DFT results

Pd3Cu2Ag (P-3m1) by r²SCAN => volume 14 Å³ per atom